r²SCAN+rVV10 run on Si(100)-(2×1), with one Br on each dimer atom, etch step (*Si)2SiBr2 + F2(g) → (*Si)SiBr2F + *SiF (F2 breaking the Si-Si back bond; once the site has reacted with 1 Br2), 1.18 nm² cell (remark: includes the strain of a crowded layer; its k-points omit Γ, so the gap may be too wide; one ligand starts as a bridge to another atom; other bonds change too) finished: E_HOMO of the reacted slab (E_vac = 0, any gas product removed) = -5.96 eV, lowest unoccupied energy level of the slab relative to vacuum after the reaction step and removal of any gaseous product = -4.34 eV
rev-vdW-DF2 run on pristine (101̄0) surface of wurtzite ZnO, ordered monolayer of the alcohol C10H5F17O (R-OH → RO* + H*, R = 1H,1H,2H,2H-perfluorodecyl, H* on a surface anion), molecular coverage 2.98 nm⁻², 1 per periodic cell (remark: protons moved, so the layer isn't quite the equation's product) finished: number of gauche torsions along the tails, N_g = 0 per cell, average number of bonds to the surface = 1 per molecule, bond length between the molecule's anchoring O atom and the substrate Zn = 2.05 Å
HSE06 at r²SCAN's lattice run on 4H-SiC, complex formed by a gallium substitutional on silicon and a native carbon interstitial, 4H host, defect with charge 0 and Cs point-group symmetry finished: length of the defect's C-C bond = 1.281 Å
LAK with a full core hole on r²SCAN geometries run on a-InGaZnO (In:Ga:Zn = 2:1:3), O atom (neighbours Zn at 1.95 Å (which has 4 O), Zn at 1.96 Å (4 O), Zn at 1.96 Å (4 O), In at 2.39 Å (6 O)), undefected host, quenched structure no. 3, broadening width 1 eV, energies corrected to reproduce the experimental peak in ZnO (remark: not checked against measurements; a learned potential made the glass) finished: σ_peak (O K-edge absorption, 1st of 4 peaks) = 0.89 Mb, X-ray absorption cross-section σ at the 2nd of 4 O K-edge peaks = 0.92 Mb, O K-edge absorption cross section at the 3rd of 4 peaks = 0.85 Mb, σ_peak (O K-edge, peak 4 of 4) = 0.40 Mb
GGA-PBEsol run on Al-doped monoclinic Hf₀.₂₅Zr₀.₇₅O₂ (P21/c) with Al on 6.25% of cation sites and charge-compensating vacancies on 1.56% of O sites, no applied stress, one SQS realization with cell contents Zr₂₃Hf₇Al₂O₆₃ (remark: not checked against measurements) finished: energy relative to the polar orthorhombic Pca2_1 phase = -48.5 meV per formula unit
HSE run on c-In₂O₃, complex formed by a carbon substitutional on oxygen and a titanium substitutional on indium, charge +2, spin 1/2, on the In site with 6 O at a mean 2.19 Å, about C1 symmetry, nucleus: Ti with 5 O at 1.97 to 2.07 Å and 1 C at 1.99 Å, part of the defect, 1.99 Å from the atom with the most spin (remark: not checked against measurements) finished: ⁴⁷Ti quadrupolar coupling constant = -38.0 MHz, asymmetry of the EFG tensor = 0.43
CCSD(T)//ωB97X-D3(BJ) run on gas-phase dissociative ionization e⁻ + AsMe2(NEt2) → AsMe2 + NEt2⁺ (rearranged) + 2 e⁻ (remark: not checked against measurements) finished: thermochemical threshold at 0 K = 7.57 eV
HSE run on w-AlN, complex formed by a boron substitutional on aluminum and a scandium substitutional on aluminum, charge -1, spin 1/2, about C1 symmetry, nucleus: N with 4 Al at 1.89 to 1.94 Å and 1 Sc at 2.86 Å, 2.86 Å from the atom with the most spin finished: integrated p spin density inside the atomic PAW sphere = 0.012 electrons
r²SCAN run on amorphous Ga-Zn-O with Ga:Zn = 1:2, Zn atom (bonded to 4 O; 3.20 Å from the defect) at an O vacancy holding one H (charge +1; as H on metal; the missing O was bonded to 1 Ga and 3 Zn; nearest metals Ga at 1.9 Å, Zn at 2.0 Å, Zn at 2.5 Å, Zn at 2.6 Å and Zn at 3.5 Å) (remark: such values missed their lab check; a learned potential made the glass) finished: ⁶⁷Zn quadrupole coupling C_Q (eQV_zz/h) = -23.1 MHz, asymmetry η_Q of the quadrupole coupling tensor = 0.61
PBEsol on rescaled r²SCAN geometries run on one sulfur atom introduced into the amorphous Ta₄N₅ structure, in one cell, at the highest saddle of the easiest endless path, with nearby atoms N 1.96, Ta 2.40, Ta 2.46, Ta 2.47, Ta 2.76 Å away, without zero-point energy (remark: not checked against measurements; for H in metallic glasses such barriers are mostly above the measured ones; a learned potential made the glass) finished: activation energy of permeability (per atom, from triplet-state S₂ gas) = 1.73 eV
RPBE//rev-vdW-DF2 run on CH₃CH₂I* → CH₂CH₂I* + H* on Ir(111) at an hfac precoverage of 1.9 nm⁻², 1.61 nm² cell, hfac: hexafluoroacetylacetonate (remark: not checked against measurements) finished: reaction energy relative to isolated adsorbed species, without coadsorbate interactions = 0.09 eV
harmonic transition-state theory on r²SCAN+rVV10//rev-vdW-DF2 run on CO* decomposition to C* and O* over bromine-covered Mo(110) (6.2 Br adatoms per nm²), slab area 1.12 × 10⁻¹⁴ cm² per cell (remark: the same calculation in rev-vdW-DF2 missed its lab check on clean surfaces' barriers; the barrier may be too high, as the path starts above the reactants' lowest state; any barrier to entering the layer is left out) finished: log₁₀ of the reaction probability per gas-surface collision at 300 °C, without blocking by the layer = 0.0
r²SCAN on r²SCAN+rVV10 geometries run on clean m-HfO₂(1̄11), C atom (bonded to 3 H and C) of intact adsorbed EtCOOH, coverage 0.76 × 10¹⁴ cm⁻² (remark: at best metastable, as a reacted form is lower; a bond of the surface opens) finished: ground-state partial charge on C from Bader analysis = 0.04 e, C Bader charge (core-hole state, incl. hole charge) = -1.11 e, ΔN_Bader of the adsorbate (core-hole state minus ground state, overestimates charge transfer) = 0.14
TASK on r²SCAN geometries run on cubic ZnS (F-43m) with I at 3.12% of the S positions and a dopant density of 8.0 × 10²⁰ /cm³, non-SOC calculation, ordered array of neutral impurities, host at its undoped r2SCAN lattice constants (remark: the same calculation in HSE06 missed its lab check; the sampled k-points may miss some valleys) finished: optical bandgap increase of the undoped host with as many excess electrons in a homogeneous neutralizing background = 0.941 eV, optical effective mass of the undoped host with the same number of electrons added in a jellium background = 0.483 m₀, unscreened ħω_p (undoped host, same electron count, jellium background) = 1.51 eV
HSE06 on r²SCAN geometries run on a-InGaZnO (In:Ga:Zn = 4:1:1), Ga atom (bonded to 4 O; 2.35 Å from the defect) at an O vacancy holding two H (charge 0; as two H on metals; the missing O was bonded to 4 In; nearest metals In at 2.1 Å, In at 2.2 Å, In at 2.3 Å, In at 2.4 Å and Ga at 3.2 Å) (remark: such values missed their lab check; a learned potential made the glass) finished: quadrupole interaction constant C_Q of the ⁷¹Ga nucleus = 14.8 MHz
DD-PBE0 on r²SCAN geometries run on interstitial metal atom, Fe, in a-SiN:H with hydrogen concentration of 20 at.%, in the 0 charge state, mean over the most stable site of each cell (remark: not checked against measurements; the glass is a bond-switching model; the glass settled further in some cells; the guest binds to a flaw of the glass in some cells; this method may prefer other sites) finished: solution energy (atomic Fe reference) = -2.48 eV